Computed values

gaseous SnMeF2 (name: difluoro(methyl)tin) was studied in ωB97X-D3(BJ), where its Sn-C distance equals 2.162 Å, its Sn-F distance (center to ligand) equals 1.930 Å, its C-Sn-F angle equals 105 degrees and its F-Sn-F angle equals 101 degrees. Within PBE0-D3(BJ), gaseous Sn(nPr)Cl3 is found to have a Sn-C distance (centre to ligand) of 2.136 Å, a Sn-Cl distance (centre to ligand) of 2.319 Å, an intrinsic atomic orbital charge on the central Sn of 1.25 e and a Bader charge on the central Sn of 1.89 e. gaseous SnMe(OMe)⁻ (doublet, anion of: methoxo(methyl)tin) was studied in ωB97X-D3(BJ), where its Sn-C distance (center to ligand) equals 2.240 Å, its Sn-O distance equals 2.083 Å and its C-Sn-O angle equals 95 degrees. gaseous SnMe3(NSi2H6) (NSi2H6: disilylamido) was studied in PBE0-D3(BJ), where its Sn-C distance (centre to ligand) equals 2.138 Å, its Sn-N distance (centre to ligand) equals 2.070 Å, its intrinsic atomic orbital charge on the central Sn equals 1.29 e and its Bader charge on the central Sn equals 1.75 e. Within PBE0-D3(BJ), gaseous SnMe3(OCH2CF3) is found to have a Sn-C distance (centre to ligand) of 2.133 Å, a Sn-O distance (centre to ligand) of 2.006 Å, an intrinsic atomic orbital charge on the central Sn of 1.37 e and a Bader charge on the central Sn of 1.80 e. gaseous SnMe3Ph (name: trimethyl(phenyl)tin) was studied in ωB97X-D3(BJ), where its Sn-C distance (center to ligand) equals 2.133 Å, its smallest C-Sn-C angle equals 108 degrees and its largest C-Sn-C angle equals 111 degrees. gaseous SnMe3(NHtBu)⁺ (doublet, cation of: (tert-butylamido)trimethyltin) was studied in ωB97X-D3(BJ), where its Sn-C distance (center to ligand) equals 2.112 Å, its Sn-N distance equals 2.200 Å, its smallest C-Sn-C angle equals 116 degrees, its largest C-Sn-C angle equals 118 degrees, its smallest C-Sn-N angle equals 97 degrees and its largest C-Sn-N angle equals 103 degrees. Within ωB97X-D3(BJ), gaseous SnMeCl (name: chloro(methyl)tin) is found to have a Sn-C distance of 2.164 Å, a Sn-Cl distance of 2.369 Å and a C-Sn-Cl angle of 94 degrees. gaseous SnMe(OH)2 (name: dihydroxo(methyl)tin) was studied in ωB97X-D3(BJ), where its Sn-C distance equals 2.146 Å, its Sn-O distance (center to ligand) equals 1.978 Å, its smallest C-Sn-O angle equals 104 degrees, its largest C-Sn-O angle equals 105 degrees and its O-Sn-O angle equals 105 degrees. gaseous SnMe(NMe2)2 (name: bis(dimethylamido)(methyl)tin) was studied in ωB97X-D3(BJ), where its Sn-C distance (center to ligand) equals 2.158 Å, its shortest Sn-N distance (center to ligand) equals 2.040 Å, its longest Sn-N distance (center to ligand) equals 2.051 Å, its smallest C-Sn-N angle equals 103 degrees, its largest C-Sn-N angle equals 106 degrees and its N-Sn-N angle equals 103 degrees.